Computed values

compound, symmetry, method, computed band gap [eV]
Zr₂Li₃NaSe₆, C2, LDA, 0.98